Computed values

Within r²SCAN+rVV10, tetragonal Nb$_5$Tl$_2$Te$_2$ (I4/mmm) is found to have a ρ of 9.18 g/cm^3, a formation energy with respect to competing phases of 49 meV/atom, an atomisation energy per atom of 5.03 eV per atom and a Fermi-level density of states of 0.96 per eV per atom.
rhombohedral EuGe$_{26}$Si$_{26}$Se (R3m) was studied in r2SCAN, where its ρ equals 4.03 g/cm^3, its formation energy with respect to competing phases equals 142 meV/atom, its atomisation energy per atom equals 4.15 eV per atom and its Fermi-level density of states equals 0.04 per eV per atom.